Calculated properties

[PBEsol ΔSCF on r2SCAN+rVV10 geometries] bare cubic TaN(100), distorted, F atom (bonded to Ta of the surface) of reacted CH3F (split into CH3 (on Ta) and F (on Ta)), coverage 0.65 per nm² (remark: not checked against measurements; the thin slab distorts; the surface is metastable, as it has a lower form; the slab is probably too thin, so it may be 0.4 eV off; other products may be lower): F 1s BE shift (after adding the work function of the surface without adsorbates, reference: F attached to C in CH3F vapor) = -5.18 eV
[r2SCAN-D4//ωB97X-D3(BJ)] gas-phase insertion Pt(MeCp)(CH3)3 + GeH2 → Pt(GeH2CH3)(MeCp)(CH3)2 (remark: the same calculation in ωB97M-V missed its lab check on transition metals' reaction enthalpies): enthalpy change from reactants to products at 298 K = -274.7 kJ/mol
[r2SCAN+rVV10] amorphous Na2Si2O5, one H2O molecule, at one cell's lowest site, centred 0.79 Å from the nearest atom of the undisturbed glass, closest contact H to O 1.51 Å (remark: not checked against measurements; a learned potential made the glass; bonds of the glass change; for the intact gas, which may also react with the glass): solution energy E_sol (gas-phase reference, negative = bound) = -1.15 eV, ZPE correction to the solution energy = 0.11 eV
[r2SCAN+rVV10] initially bare tetragonal SrTiO3(001), TiO2-ended, after replacing 2.5 O per nm² by 2 Cl each, reaction O(surface) + 2 HCl(g) → 2 Cl(surface) + H2O(g), 1.21 nm² cell (remark: not checked against measurements): mean energy change of the reaction on going from zero to this coverage = -1.91 eV, mean reaction energy between 0.8 nm⁻² and this coverage = -1.81 eV
[HISS] beta-gallium sesquioxide [C2/m, No. 12], H–vacancy complex (H_i–Vac_Ga), on the Ga site with 4 O neighbours at a mean 1.84 Å, net spin 2 μB at charge 0 and 1 μB at charge -1, in a metastable form at charge 0 (remark: one charge is never the lowest (negative U); the spin is unsure; this method missed its lab check): ε(0/1−) − E_v = 1.57 eV, E_c − ε(0/1−) = 3.82 eV
[RPBE] F atom at the [1-210]-axis symmetric tilt grain boundary on the (10-13) plane of hcp Ru, one solute atom per 0.67 nm² (remark: only its sign in r2SCAN was checked against measurements): Δ(2γ_int) per solute atom in the Rice-Wang model, solute in the as-cleaved position (negative = embrittling) = -3.20 eV
[HISS] monoclinic hafnium(IV) oxide [P21/c, No. 14], Ta–N complex (TaHf–NO), on the O site with 3 Hf neighbours at a mean 2.08 Å, net spin 1 μB at charge +3 and 0 μB at charge +2, in a metastable form at charge +2 (remark: one charge is never the lowest (negative U); the pair isn't bound at some charges; the host also self-traps holes; such values missed their lab check): photoluminescence linewidth at 0 K for recombination of a valence-band hole with the defect in charge state +2 = 0.58 eV
[rev-vdW-DF2//r2SCAN+rVV10] GaN(10-10):NH2,H (one NH2 per top Ga, one H per top N) with 2.0 NH2 nm⁻² → Cl, reaction NH2(surface) + HCl(g) → Cl(surface) + NH3(g), 0.99 nm² cell (remark: not checked against measurements): mean energy change of the reaction on going from zero to this coverage = -1.10 eV, mean reaction energy between 1.0 nm⁻² and this coverage = -1.10 eV
[rev-vdW-DF2] Al(C2H5)(EtCp) adsorbed on Al/Ru-terminated RuAl(110) (remark: this method missed its lab check; an adsorbate's ring lies on the surface, and has nearly left its metal; some starts fell apart, so it may be short-lived): formation energy referenced to solid Al and gas-phase CH4 and H2 = 5.39 eV
[DD-RSH-CAM] rhombohedral lanthanum aluminium oxide, substitutional Pd on the Al site (PdAl) (remark: a charge may not be stable): zero-phonon line for hole capture in charge state -1 = 3.26 eV, Franck–Condon shift for hole capture at charge -1 = 1.36 eV, average phonon energy for hole capture in charge state -1 = 78 meV, Huang–Rhys factor S (lower bound, hole capture, q = -1) = 17.5, ΔE_b (classical, nonradiative hole capture, q = -1) = 0.67 eV, emission maximum assuming radiative hole capture by a center of charge -1 = 1.90 eV
[r2SCAN] amorphous InZnO_x (In/Zn = 1/1), O atom (bonded to 2 In and 2 Zn; 3.61 Å from the defect) at an O vacancy with one H 2.0 Å away (charge -1; as H on metal; the missing O was bonded to 1 In and 3 Zn; the metals nearest to the vacant site are In at 1.6 Å, Zn at 1.9 Å, Zn at 2.1 Å, Zn at 2.6 Å and Zn at 3.3 Å) (remark: not checked against measurements; a learned potential made the glass; it may ionize in a larger cell; metals trap two of the electrons, and in HSE06 such forms are almost never as stable as charge +1; without the cell's charged background, about 0.2 eV higher per unit of positive charge; with the core hole its sign may differ): initial-state O 1s core-level binding energy shift relative to the O average in the defect-free film = 0.21 eV, change in the atom's initial-state O 1s binding energy on introducing the defect = -0.01 eV
[PBE0-D3(BJ)//ωB97X-D3(BJ)] gas-phase dissociative ionization e⁻ + MgH(NEt2) → Mg(NEt2) + H⁺ + 2 e⁻ (remark: not checked against measurements): thermodynamic threshold (T = 0 K) = 16.47 eV
[LDA] non-polar orthorhombic (Pbcn) HfO2 with Sc on 6.25% of the cation sites and Mo on 3.12% of the cation sites, stress-free, one quasi-random Hf29Sc2MoO64 cell (remark: not checked against measurements): shortest axis of the pseudocubic unit cell = 4.868 Å, median of the three pseudocubic lattice parameters = 5.142 Å, long-axis lattice parameter of the pseudocubic cell = 5.644 Å
[LAK on r2SCAN geometries] amorphous multicomponent oxide with In, Ga and Zn cations in a mole ratio of 2:3:1, O atom (neighbours Ga at 1.90 Å (which has 5 O), Ga at 1.98 Å (4 O), In at 2.11 Å (5 O), Zn at 2.20 Å (5 O); 2.47 Å from the defect) at an O vacancy (charge 0; the missing O was bonded to 2 In and 2 Ga; nearest metals Ga at 1.6 Å, In at 1.8 Å, In at 2.5 Å, Ga at 2.8 Å and Zn at 2.9 Å) (remark: such values missed their lab check; a learned potential made the glass): nuclear quadrupole coupling constant C_Q of ¹⁷O = 4.53 MHz, asymmetry parameter η of the electric field gradient tensor = 0.66
[r2SCAN] an extra Co atom in amorphous Al3O3N, charge 0, mean over cells' lowest sites (remark: this method missed its lab check; a learned potential made the glass): nearest-neighbor distance of Co = 1.89 Å
[r2SCAN] amorphous multicomponent oxide with In, Ga and Zn cations in a mole ratio of 3:2:1, Zn atom (bonded to 4 O; 2.76 Å from the defect) at an O vacancy holding one H (charge -1; as H on metal; the missing O was bonded to 2 In and 2 Ga; nearest metals Ga at 1.6 Å, In at 2.1 Å, Ga at 2.2 Å, In at 2.8 Å and Zn at 3.4 Å) (remark: not checked against measurements; a learned potential made the glass; it may ionize in a larger cell; metals trap two of the electrons, and in HSE06 such forms are almost never as stable as charge +1; without the cell's charged background, about 0.2 eV higher per unit of positive charge; with the core hole its sign may differ): initial-state Zn 1s core-level binding energy shift relative to the Zn average in the defect-free film = -0.25 eV, change in the atom's initial-state Zn 1s binding energy on introducing the defect = -0.01 eV
[HSE06 on r2SCAN geometries] single interstitial Ni atom in a-GeO2, charge -1, Fermi level at mid-gap, mean over cells' lowest sites (remark: not checked against measurements; a learned potential made the glass; charge or spin leaves the guest in some cells; an electronic state is unsure): solution energy relative to a free nickel atom = -0.46 eV
[RPBE//r2SCAN+rVV10] Si2N2O (amorphous, surface groups per nm²: 1.7 NH2, 3.4 OH, 3.4 NH), etch step (*N)(*O)2SiF + HF(g) → (*O)2SiF2 + *NH (HF breaking the Si-N back bond), at the Si that starts bonded to F at 1.59, O at 1.62, O at 1.62 and N at 1.70 Å, whose 1.70 Å bond breaks, 1.18 nm² cell (remark: not checked against measurements; one patch of a glass that a learned potential made; one site of one small amorphous model; the surface is metastable, as it has a lower form): E_ads of the reactant (negative if bound) = -0.48 eV
[LDA on r2SCAN+rVV10 geometries] isolated slab with 6 metal-atom layers built from bulk P42/nmc HfO2 in the (101) orientation, indexed on a 3.6 × 3.6 × 5.2 Å cell, with 2 H2O taken up on each face, doped with 2 Y for Hf and 1 O vacancy per 45 Å² cell, dopants in the second cation layer at the face with the lower vacuum level before doping (remark: not checked against measurements; sensitive to the arrangement of H): doping-induced change in the work function difference between faces (initially higher vacuum-level face minus initially lower) = 1.10 eV
[HSE06 on r2SCAN geometries] amorphous multicomponent oxide with In, Ga and Zn cations in a mole ratio of 1:1:2, O atom (bonded to 1 Ga and 2 Zn; 3.06 Å from the defect) at an O vacancy holding one H (charge +1; as H on metal; the missing O was bonded to 1 Ga and 3 Zn; nearest metals Zn at 1.8 Å, Zn at 1.8 Å, Zn at 2.2 Å, Ga at 2.7 Å and Zn at 3.3 Å) (remark: such values missed their lab check; a learned potential made the glass): nuclear quadrupole coupling constant C_Q of ¹⁷O = 4.77 MHz
[PBEsol at r2SCAN's lattice] zincite (zinc monoxide), Zn–N complex (Zn_i–N_O), charge +1, C1 symmetry, local vibrational mode: the highest of 3 found about its light atoms, mainly a stretch of Zn-N (remark: its lab check passed, but had no case like this): harm. freq. = 633 cm-1
[LAK on r2SCAN geometries] amorphous InZnO_x (In/Zn = 1/5), Zn atom (neighbours O at 1.92, 1.95 and 2.00 Å; H at 1.63 Å; nearest metal Zn at 2.64 Å; 1.63 Å from the defect) at interstitial H (charge -1; as H on metal; nearest metals Zn at 1.6 Å, Zn at 1.7 Å, Zn at 2.9 Å, Zn at 3.2 Å and Zn at 3.2 Å) (remark: such values missed their lab check; a learned potential made the glass; usually not the lowest form at this charge; includes a lasting rearrangement of the glass): ⁶⁷Zn NQCC (C_Q) = 13.0 MHz, asymmetry parameter η of the electric field gradient tensor = 0.78
[ωB97X-D3(BJ)] gas-phase ligand-exchange reaction InF3 + BBr3 → InBrF2 + BBr2F: bond length r(In–F) (reactant 1, reacting bond) = 1.92 Å, Mayer bond order in reactant 1 of the In–F bond involved in the reaction = 0.91, first reactant's Hirshfeld charge on indium = 0.99 e, second reactant's reacting B–Br bond length = 1.89 Å, Mayer bond order (MBO) of the reactive B–Br bond in the second reactant = 1.38, q_Hirshfeld(B) in reactant 2 = 0.09 e
[r2SCAN] hafnium(IV) silicate [I41/amd, No. 141], substitutional Cu on the Hf site (CuHf), charge -3 (remark: such values missed their lab check, which had only other elements; the frozen core may make Hf's shifts 10 to 20% too large): initial-state contribution to the Hf 4f XPS binding-energy shift from the pristine crystal, averaged over 4 atoms 3.5 Å from the defect centre = -1.14 eV